tetragonal PuBa₂TlF₈ (I4̄m2)
functional: r²SCAN+U
Vzz(Tl): -3.14 ×10²¹ V/m²
asymmetry parameter of the electric field gradient at Tl: 0.01
Vzz(F): 2.59 ×10²¹ V/m²
asymmetry parameter of the electric field gradient at F: 0.23

Ba3Ni6V2O8(AsO4)4 (P1)
functional: r²SCAN+U
45 component of the elastic stiffness tensor in Voigt notation: -1.6 GPa
46 component of the elastic stiffness tensor in Voigt notation: -0.6 GPa
56 component of the elastic stiffness tensor in Voigt notation: -5.1 GPa

triclinic C₁₅H₁₃Br₂ClN₂O₃ (P1̄)
functional: r²SCAN+rVV10
electron effective mass: 3.20 mₑ

Ba6Ga2O (P21/c)
functional: DFT (r2SCAN)
number of electrons per f.u. not assigned to any atom: 0.34

monoclinic CoCuAc₂O₆ (C2/m)
functional: r²SCAN+U
size of the spin moment per copper atom with spin-orbit interaction included: 0.84 Bohr magnetons
size of the spin moment per cobalt atom with spin-orbit interaction included: 2.75 Bohr magnetons
net spin magnetic moment including spin–orbit interaction: 2.00 μB per formula unit

cubic Sn₁₂EuNa₁₀ (I4̄3m)
functional: DFT (r2SCAN)
mean atoms-in-molecules (AIM) basin volume for Na: 11.8 Å3
mean atoms-in-molecules (AIM) basin volume for Eu: 21.6 Å3
mean atoms-in-molecules (AIM) basin volume for Sn: 47.5 Å3

hexagonal Fe₄ErB (P6/mmm)
functional: DFT (r2SCAN)
Er 5d PDOS at EF (states/eV/Er atom): 0.26
Fe 3d PDOS at EF (states/eV/Fe atom): 0.36
B 2p PDOS at EF (states/eV/B atom): 0.20

tetragonal CuLaGeF (P4/nmm)
functional: DFT (r2SCAN)
hyperbolic spectral bandwidth Δ(ħω): 0.92 eV
average interband ε₂ between 800 and 2500 nm: 5.2

tetragonal CuNiCo₂N (P4/mmm)
functional: DFT (r2SCAN)
absorption cross section per particle volume (C_abs/V) for a small sphere immersed in water, 400 to 700 nm: 17 μm²/μm³
absorption cross section per particle volume (C_abs/V) for a small sphere immersed in water, 700 to 1350 nm: 6.0 μm²/μm³

orthorhombic MnGdGe (Pnma)
functional: DFT (r2SCAN)
Vzz(Gd): 5.47 ×10²¹ V/m²
asymmetry parameter of the electric field gradient at Gd: 0.32
size of the Gd NMR quadrupolar coupling CQ: 168 MHz
highest nuclear quadrupole resonance frequency of gadolinium: 85.5 MHz
Vzz(Mn): -1.87 ×10²¹ V/m²
asymmetry parameter of the electric field gradient at Mn: 0.73

monoclinic TlKSiSe₃ (C2/m)
functional: r²SCAN+rVV10
mean atoms-in-molecules (AIM) basin volume for K: 22.6 Å3
mean atoms-in-molecules (AIM) basin volume for Tl: 31.7 Å3
mean atoms-in-molecules (AIM) basin volume for Si: 8.4 Å3
mean atoms-in-molecules (AIM) basin volume for Se: 38.0 Å3

Y3Ni4Ge4 (Immm)
functional: DFT (r2SCAN)
Drude plasma frequency: 2.61 eV
square root of the mean-square Fermi velocity: 2.93 ×10⁵ m/s
ρλ: 23.1 ×10⁻¹⁶ Ω m²
plasma frequency along the direction where it is lowest: 2.31 eV
maximum plasma energy ħω_p: 3.02 eV
resistivity × MFP along the best axis: 18.2 ×10⁻¹⁶ Ω m²

orthorhombic Sc₄BSe₃ (Cmmm)
functional: DFT (r2SCAN)
shear modulus μ: 62.7 GPa
Young modulus: 153 GPa
negative ratio of transverse to axial strain: 0.22
mass per unit volume: 4.63 g/cm3
bulk modulus of elasticity: 90.9 GPa
AU: 0.13

monoclinic InScZnTe₃ (P2₁/m)
functional: r²SCAN+rVV10
Zn 3d PDOS per atom integrated over occupied states: 10
normalized first moment of the occupied Zn 3d projected density of states about the VBM: -7.71 eV
Sc 3d PDOS per atom integrated over occupied states: 1.7
normalized first moment of the occupied Sc 3d projected density of states about the VBM: -2.57 eV
In 5s PDOS per atom integrated over occupied states: 1.9
normalized first moment of the occupied In 5s projected density of states about the VBM: -3.74 eV

tetragonal NaBiMoO₈S (I4̄)
functional: DFT (r2SCAN)
mean Bader charge on sodium atoms: 0.91 e
mean Bader charge on bismuth atoms: 2.18 e
mean Bader charge on molybdenum atoms: 2.76 e
mean Bader charge on sulfur atoms: 4.05 e
mean Bader charge on oxygen atoms: -1.24 e

β-Sb₂Te₃ (C2/m)
functional: r²SCAN+rVV10
mean atoms-in-molecules (AIM) basin volume for Sb: 27.6 Å3
mean atoms-in-molecules (AIM) basin volume for Te: 34.5 Å3

triclinic C₁₆H₁₆N₂O (P1̄)
functional: r²SCAN+rVV10 shifted to the HSE06 gap
principal refractive index at 589 nm (32° from a): 1.75
principal refractive index at 589 nm (60° from a): 1.85
n at 589 nm along the indicatrix axis 19° from the crystallographic c axis: 2.30

monoclinic AuAgS₄ (P2/c)
functional: r²SCAN shifted to the HSE06 gap
principal refractive index at 589 nm (11° from a): 3.83
refractive index for 589 nm light polarised parallel to the b-axis: 2.86
n at 589 nm along the indicatrix axis 21° from the crystallographic c axis: 4.28

orthorhombic BaCu₂Ge₃O₉·H₂O (Cmcm)
functional: DFT (r2SCAN)
electron DOS mass mde: 4.3 mₑ
conduction band effective density of states Nc at 300 K: 2.2e+20 per cm³
energy separation to the next conduction band of the same spin: 0.00 eV
ΔE from CBM to opposite-spin CBM: 0.84 eV
effective hole mass: 2.6 mₑ
density of states effective mass of holes: 6.2 mₑ

rhombohedral Hf₃CoSe₆ (R3̄)
functional: DFT (r2SCAN)
Co 3d PDOS per atom integrated over occupied states: 7.8
mean energy of the filled cobalt 3d states measured from the Fermi level: -2.15 eV
Hf 5d PDOS per atom integrated over occupied states: 2.8
Se 4p PDOS per atom integrated over occupied states: 4.5
mean energy of the filled selenium 4p states measured from the Fermi level: -4.12 eV

La3Pd2Zn2Si4 (Immm)
functional: DFT (r2SCAN)
remark: metallic, and in good metals electrons carry most of the heat
K/G: 2.11
longitudinal acoustic velocity: 4.94 km s⁻¹
transverse elastic wave velocity vt: 2.66 km s⁻¹
mean sound velocity vm: 2.97 km s⁻¹
Debye temperature TD: 322 K
minimum lattice thermal conductivity κ_min: 0.76 W/mK

C6H4BrHgNO2 (C2/c)
functional: r²SCAN+rVV10 shifted to the HSE06 gap
refractive index for 589 nm light polarised parallel to the b-axis: 1.82
n at 589 nm along the indicatrix axis 26° from the crystallographic c axis: 1.97
principal refractive index at 589 nm (13° from a): 2.00

tetragonal Zn₅NbHf₄ (P4/mmm)
functional: DFT (r2SCAN)
Drude plasma frequency: 1.94 eV
square root of the mean-square Fermi velocity: 3.52 ×10⁵ m/s
ρλ: 49.8 ×10⁻¹⁶ Ω m²
plasma frequency along the direction where it is lowest: 1.89 eV
maximum plasma energy ħω_p: 2.03 eV
resistivity × MFP along the best axis: 48.1 ×10⁻¹⁶ Ω m²

rhombohedral Al₆AuBa₂Si₄ (R3̄m)
functional: DFT (r2SCAN)
Im ε_inter at ħω = 3 eV: 15
Im ε_inter at ħω = 5 eV: 8.2

trigonal V₂AlAcO₈ (P3̄m1)
functional: hybrid DFT (HSE06)
calculated minimum direct energy gap: 4.86 eV
calculated electronic band gap Eg with SOC included: 4.82 eV
calculated minimum vertical band gap in the presence of SOC: 4.86 eV

LaZrCu2 (P4/mmm)
functional: DFT (r2SCAN)
V/N: 20.4 Å³/atom

Tl2VCl3F (Immm)
functional: r²SCAN+U+rVV10 shifted to the HSE06 gap
refractive index in the long-wavelength limit: 2.02
high-frequency relative permittivity: 4.07
refractive index n (λ = 589 nm): 2.09
birefringence in the long-wavelength limit: 0.040
birefringence (λ = 589 nm): 0.040
direct-transition absorption onset at α = 1 × 10⁴ cm⁻¹: 3.29 eV

rhombohedral ZnCo₈Nb₃ (R3m)
functional: DFT (r2SCAN)
V/N: 12.7 Å³/atom

orthorhombic CuPtSi (Pnma)
functional: DFT (r2SCAN)
mean atoms-in-molecules (AIM) basin volume for Pt: 20.7 Å3
mean atoms-in-molecules (AIM) basin volume for Cu: 12.1 Å3
mean atoms-in-molecules (AIM) basin volume for Si: 10.3 Å3

orthorhombic Ni₅Cs₆F₁₆ (Cmce)
functional: r²SCAN+U
Ni–F nearest-neighbor distance: 1.94 Å
Cs–F nearest-neighbor distance: 2.98 Å

cubic GaCuIrRh (F4̄3m)
functional: DFT (r2SCAN)
color coordinate L*: 78
CIE 1976 a* coordinate: 1
b* coordinate in CIELAB colour space: 3
chroma (C*ab): 3

monoclinic PuAgKBr₅ (C2/c)
functional: hybrid DFT (HSE06)
calculated VBM–CBM gap: 3.19 eV